DFT results

A neutral O monovacancy (V(O)) (3-fold site) in HfZr2TiO8 (space group I-4) (24-atom simulation cell, with respect to the elemental phases) was studied in r2SCAN meta-GGA (remark: doubtful: it includes the strain energy of another functional's geometry), where its E_f equals 6.42 eV.
Within r2SCAN meta-GGA, antifluorite Mg2Sn(110) (11.9 Å slab) is found to have a surface energy γ of 0.69 J m-2.